Computed values

Crystal & Space group & System & Theory & Remark & Result \\
\hline
a-InGaZnO (In:Ga:Zn = 10:1:1) & - & O atom (neighbours Ga at 1.85 Å (which has 4 O), In at 2.05 Å (4 O), In at 2.46 Å (6 O); 3.06 Å from the defect) at an O vacancy (charge +1; the missing O was bonded to 3 In; nearest metals In at 2.2 Å, In at 2.3 Å, In at 2.8 Å, Zn at 3.6 Å and In at 3.7 Å) & LAK on r2SCAN geometries & not checked against measurements; a learned potential made the glass; it may ionize in a larger cell; this form is never the stable one in HSE06 & isotropic ¹⁷O hyperfine constant a_iso -42.6 MHz; smallest-magnitude principal value of the ¹⁷O hyperfine tensor -32.7 MHz; ¹⁷O hyperfine tensor eigenvalue of second-largest magnitude -33.1 MHz; ¹⁷O hyperfine tensor eigenvalue of greatest magnitude -62.0 MHz \\
clean TiN(100) & - & N atom (in H6NSi2; bonded to 2 Si, and to Ti of the surface) of the adsorbed product of the step SiH3(NSi2H6) → SiH3* + NSi2H6*, θ = 0.86 nm⁻² & PBEsol ΔSCF on r2SCAN+rVV10 geometries & not checked against measurements; the program warned about the relaxation's electronic state; the product may have lower forms & XPS chemical shift of N 1s vs. N bonded to 3 Si in SiH3(NSi2H6)(g) (adsorbate-free surface work function added) -3.30 eV \\
isolated Al(ads) at step B (triangular microfacet) of Ir(111) & - & - & r2SCAN+rVV10 & the program warned about an electronic state & E(step foot) − E(terrace) -0.963 eV \\
rhombohedral LaAlO3 & R-3c & F on O's site next to Mg on Al's site, in its lowest form at each charge & DD-r2SCAN & rough, as the host's stress is far from linear; not checked against measurements & relaxation volume for q = +1, EF at the VBM 7.4 Å3; defect relaxation volume in charge state +1 at EF = E_CBM 6.0 Å3 \\
gaseous Ti(OMe)3(OSiMe3) & - & name: trimethoxo(trimethylsiloxo)titanium & binary-encounter-Bethe (BEB) theory on G0W0 levels//ωB97X-D3(BJ) & not checked against measurements & 10 eV total electron ionisation (EI) cross-section 0.00250 Å²; 12 eV total electron ionisation (EI) cross-section 0.978 Å²; 15 eV total electron ionisation (EI) cross-section 3.97 Å²; 20 eV total electron ionisation (EI) cross-section 11.3 Å²; 30 eV total electron ionisation (EI) cross-section 21.8 Å²; 50 eV total electron ionisation (EI) cross-section 30.8 Å² \\
non-crystalline Ga-Zn oxide of metal composition Ga:Zn = 1:5 & - & O atom (bonded to 1 Ga and 3 Zn; 3.22 Å from the defect) at interstitial H (charge -1; as a hydroxyl; nearest metals Zn at 2.3 Å, Zn at 2.5 Å, Zn at 2.8 Å, Zn at 3.0 Å and Zn at 3.4 Å) & HSE06 on r2SCAN geometries & such values missed their lab check; a learned potential made the glass; metals trap two of the electrons, and in HSE06 such forms are almost never as stable as charge +1; includes a lasting rearrangement of the glass & ¹⁷O quadrupole coupling C_Q (eQV_zz/h) 1.37 MHz \\
La2O3 in non-crystalline form & - & reaction La-O + HCl → La-Cl + H-O of one molecule with one La-O bond, at one 2.78 Å bond picked for a low transition state and for a low product, with the attacked La bonded to 7 O, and the leaving O to 4 La at angles of 83°, 103° and 163° to the bond & PBE0-D3(BJ) on r2SCAN+rVV10 geometries & a learned potential made the glass; the molecule falls apart with no barrier & calculated supercell band gap at Γ in the product state 5.58 eV \\
cubic gallium antimonide & - & tantalum substituting for gallium, neutral defect with 2 unpaired electrons & r2SCAN & - & onsite force constant Φii of the tantalum atom along any direction 13.0 eV/Å² \\
carbon (C) & Fd-3m & Ge dopant on the C lattice site at the Shockley partial with 30° between its line and Burgers vector, Burgers vector 1/6⟨112⟩, line along ⟨110⟩, glide plane (111), core structure: glide set, with its core atoms paired along the line, one defect per 10.1 Å of line & r2SCAN & this method missed its lab check in Si & binding energy to the dislocation (positive = attractive) at a Fermi level 0.07 eV above the VBM 2.10 eV; binding energy to the dislocation (positive = attractive) at a Fermi level 4.16 eV above the VBM 3.19 eV \\
gaseous Mg(OH)(dmap)⁺ & - & doublet, rearranged, cation of: (1-dimethylamino-2-propoxo)(hydroxo)magnesium & ωB97X-D3(BJ) & - & E_ZPE 5.011 eV \\
GeSe2 in non-crystalline form & - & reaction Ge-Se + HF → Ge-F + H-Se of one molecule with one Ge-Se bond, for one 2.44 Å Ge–Se bond chosen for its low-energy transition state, attacked Ge coordinated by 2 Se, leaving Se by 2 Ge, Ge–Se–Ge angle 94° & PBE0-D3(BJ) on r2SCAN+rVV10 geometries & barely checked against measurements; a learned potential made the glass; probably about 0.2 eV too low, to judge by coupled cluster on molecules; the attacked bond doesn't fully break & TS energy (relative to the isolated molecule and bare glass) 0.57 eV; barrier height from the molecule's lowest-energy configuration adjacent to the bond 0.94 eV \\
non-crystalline Ga-Zn oxide of metal composition Ga:Zn = 1:1 & - & O atom (bonded to 4 Zn; 3.91 Å from the defect) at interstitial H (charge -1; as H on metal; nearest metals Ga at 1.5 Å, Zn at 2.8 Å, Zn at 2.9 Å, Ga at 3.1 Å and Ga at 3.2 Å) & LAK on r2SCAN geometries & such values missed their lab check; a learned potential made the glass; usually not the lowest form at this charge & ¹⁷O quadrupole coupling C_Q (eQV_zz/h) 2.26 MHz \\
gas-phase protolysis MoHCp(CO)3 + HCl → MoCpCl(CO)3 + H2 & - & - & ωB97M-V//ωB97X-D3(BJ) & this method missed its lab check on transition metals' reaction enthalpies & molar reaction enthalpy ΔrH at T = 298 K -27.4 kJ/mol; reaction Gibbs energy ΔrG at 100 °C and 1 bar -17.5 kJ/mol; reaction Gibbs energy ΔrG at 200 °C and 1 bar -15.0 kJ/mol; reaction Gibbs energy ΔrG at 300 °C and 1 bar -12.8 kJ/mol; reaction Gibbs energy ΔrG at 400 °C and 1 bar -10.6 kJ/mol \\
interstitial H near the interface of amorphous Al2O3 on ZnO(11-20) & - & depth 2.3 Å in ZnO from interface 1, O-bonded (1) at charge +1, Zn-bonded (2) at charge -1 & r2SCAN & one site in one model; a metastable level in HSE06; the same calculation in HSE06 missed its lab check & ε(0/-1) − E_VBM, ZnO 0.70 eV \\
the aqueous half-reaction [Sn(C6H4O2)(OH)3(H2O)]⁻ + 2 H⁺ + 2 e⁻ ⇌ [Sn(C6H4O2)(OH)]⁻ + 3 H2O & - & ligand, in any protonation state: catecholate & LC-ωPBE-D3(BJ)/SMD//B3LYP-D4 with no outer waters & the same calculation in ωB97M-V/SMD missed its lab check; the method's mean absolute error on like measurements is 0.44 V & standard potential E° vs. SHE 0.15 V \\
Al & Fm-3m & randomly placed Zr atoms on Al sites, 5.8 per 100 lattice sites & PBEsol & - & d_min(Zr–Zr) 2.91 Å; shortest Zr–Al distance 2.77 Å; d_min(Al–Al) 2.73 Å \\
a C vacancy near the interface of Al2O3 on 4H-SiC(0001) & - & 1.4 Å into the 4H-SiC from interface 1, the Si face, (0001), of 4H-SiC against Al2O3, at a site bonded to 4 Si & HISS & one site in one model; a metastable level in HSE06; the defect moves or rebonds away from this site; not converged with the cell's size; the same calculation in HSE06 missed its lab check & trap energy ET − EV for the +4/+3 transition, with EV of 4H-SiC 0.61 eV; trap energy ET − EV for the +3/+2 transition, with EV of 4H-SiC 0.59 eV \\
Ge4Se3S & P-1 & zinc substituting for germanium, ordered alloy, Wyckoff position 2i with 1 S and 2 Se neighbors at an average distance of 2.53 Å & r2SCAN+rVV10 with HSE06 band edges & - & ZPL position for hole capture by a center of charge -2 0.77 eV \\
excess hydrogen atom in a-Ti47N33O20 & - & single cell, lowest-energy site, Ti neighbors at 2.00, 2.00, 2.02 and 2.40 Å, no ZPE & RPBE on rescaled r2SCAN geometries & not checked against measurements; a learned potential made the glass & dissolution energy per atom from gaseous H2 at the most stable site -0.43 eV \\
monoclinic zirconia & - & carbon substituting for oxygen adjacent to nitrogen substituting for oxygen, charge 0, spin 1/2, on the O site with 4 Zr at a mean 2.21 Å and the O site with 3 Zr at a mean 2.09 Å, about C1 symmetry, nucleus: O with 3 Zr at 2.06 to 2.14 Å, 4.95 Å from the atom with the most spin & r2SCAN on HSE06 geometries & this charge is never the stable one; in a test radical the isotropic part was over 25% off the all-electron value & ¹⁷O Fermi contact term -11.3 MHz; ¹⁷O dipolar hyperfine coupling T (A∥ = a_iso + 2T) -1.70 MHz \\
Si-substituted perovskite SrZrO3 (1 Si on Zr sites per 8 formula units) & - & sp. gr. R-3, zero applied stress, pseudo-cubic basis with c ≥ b ≥ a & LDA & the same calculation in r2SCAN+rVV10 missed its lab check & soft-mode frequency (E ∥ a) 58 cm⁻¹; wavenumber of the soft transverse optical phonon polarised along b 58 cm⁻¹; soft phonon frequency for polarization along c 58 cm⁻¹; soft-mode share of the a-axis lattice permittivity 0.17; Δε_soft/ε_ion along b 0.17; c-axis soft-mode contribution normalized to the c-axis ionic dielectric constant 0.17 \\
dinickel silicide (Ni2Si) & Pnma & chlorine at an interstitial site, Cl absorbed from Cl2 gas into its preferred site, coordinated to 4 Ni and 2 Si & r2SCAN+rVV10 on rescaled r2SCAN geometries & not checked against measurements; the small cell strains the interstitial, raising its energy & E_sol (no ZPE) 5.93 eV; energy of dissolution (r2SCAN ZPVE included) 5.96 eV \\
non-crystalline Ga-Zn oxide of metal composition Ga:Zn = 5:1 & - & O atom (neighbours Ga at 1.85 Å (which has 4 O), Ga at 1.87 Å (4 O), Ga at 1.91 Å (4 O)), quenched structure 4, no defects, broadening of 1 eV, energy axis shifted so the ZnO peak matches experiment & r2SCAN with a full core hole & such values missed their lab check; a learned potential made the glass & O K-edge onset energy (σ = 0.25 Mb) 533.19 eV; intensity-weighted mean energy of the O K-edge absorption (528–548 eV) 538.96 eV; O K-edge XAS peak position (1st of 3 peaks) 534.7 eV; position of the 2nd of 3 oxygen K-edge absorption peaks 538.4 eV; E_peak (O K-edge absorption, peak 3 of 3) 547.4 eV \\
intermediate in the aqueous cleavage of the Si-C bond of Si(OH)3-CH3 (a cluster model of a low-k organosilicate) by HF2⁻ & - & 6 further explicit waters, etchant at 1 mol/L, associative path; at this point: adduct & B3LYP-D4/C-PCM & - & Si–C(leaving group) distance 1.872 Å; new Si–F bond length 1.748 Å; ∠(new bond, bond to LG) 93 degrees \\
uptake of one C5H8O2 molecule by [Ru(OH)4(H2O)2](aq) to produce [Ru(C5H7O2)(OH)3(H2O)](aq) with loss of 2 H2O & - & ligand, in any protonation state: acetylacetonate & ωB97M-V/SMD//B3LYP-D4 with 12 explicit outer waters & not checked against measurements, and ωB97M-V/SMD's mean absolute error on binding constants is 2.5 log units & logarithmic equilibrium constant log K at 25 °C 6.3; ΔrG° at 25 °C -35.7 kJ/mol \\
clean GaAs(110) & - & F atom (in FN; bonded to N) of reacted NF3 (split into FN (on As and Ga) and 2 × F (on Ga)), θ = 0.74 nm⁻² & PBEsol ΔSCF on r2SCAN+rVV10 geometries & its lab check passed, but had no case like this; other products may be lower; less sure, as electrons probably drifted into a level that the hole pulls down & F 1s BE (vs. E_vac of the adsorbate-free surface, one-point calibration to experiment) 690.01 eV \\
the reaction CH3CH2CH2CH3* → CH3CH2CH2CH2* + H* on Al/Cu-terminated η2-CuAl(001) (axes b < c < a) & - & - & harmonic transition-state theory on r2SCAN+rVV10//rev-vdW-DF2 & the same calculation in rev-vdW-DF2 missed its lab check on barriers & log₁₀ of the forward rate constant kf (s⁻¹) at 200 °C -2.0; log₁₀ of the forward rate constant kf (s⁻¹) at 300 °C 0.4; log₁₀ of the forward rate constant kf (s⁻¹) at 400 °C 2.1; log10 of the reverse rate constant in s⁻¹ at 300 °C, per site at unit coverages 0.7; common logarithm of the reaction probability per molecule striking the surface from the gas at 300 °C -11.5 \\
Ti-doped monoclinic Hf0.5Zr0.5O2 (P21/c) with 12.5% of cation sites substituted & - & epitaxial constraint: polar phase (001), biaxial strain 0%, orientation of lowest energy for this phase, 1 SQS, Hf14Zr14Ti4O64 & PBEsol & not checked against measurements & relative energy (polar Pca2_1 film = 0) -55.1 meV per formula unit \\
a-InGaZnO (In:Ga:Zn = 3:2:1) & - & O atom (neighbours In at 2.06 Å (which has 5 O), In at 2.07 Å (6 O), In at 2.14 Å (6 O)), quenched structure 5, no defects, broadening of 1 eV, energy axis shifted so the ZnO peak matches experiment & r2SCAN with half a core hole & not checked against measurements; a learned potential made the glass & oxygen K-edge photoabsorption cross section at peak 1 of 3 1.08 Mb; O K-edge absorption cross section at the 2nd of 3 peaks 0.90 Mb; absolute height of the 3rd of 3 oxygen K-edge absorption peaks 0.76 Mb \\
monoclinic hafnium oxide & P21/c & lutetium substituting for hafnium adjacent to tantalum substituting for hafnium, charge -1, spin 1/2, about C1 symmetry, nucleus: O with 3 Hf at 2.11 to 2.27 Å and 1 Ta at 2.20 Å, 2.2 Å from the atom with the most spin & PBEsol on HSE06 geometries & the sign means little, as η is near 1 & ¹⁷O nuclear quadrupole coupling e²Qq/h 0.99 MHz \\
diffusion of the interstitial H along the Σ5 (310)[001] symmetric tilt grain boundary in L12 Al3Sc & - & - & r2SCAN & not checked against measurements & [001] migration barrier 0.31 eV; [1-30] migration barrier 0.80 eV; lowest-direction migration energy relative to bulk 0.16 eV; migration barrier in the easiest direction minus the bulk's, plus the segregation energy -0.58 eV \\
HfB2 & P6/mmm & C trapped at a vacancy of Hf, C next to 3 B, host B displaced off the lattice sites, including the vacancy's formation, C taken from diamond, removed Hf referred to the pure element & r2SCAN & not checked against measurements & E_sol (no ZPE) 8.82 eV \\